DFT results

Q: What does DFT-r2SCAN give for In3B2As5 (I-4m2)?
A: The formation energy is 0.02 eV atom⁻¹.

Q: What does DFT-r2SCAN give for SiMoO5 (C2/c)?
A: The formation energy is -2.37 eV atom⁻¹.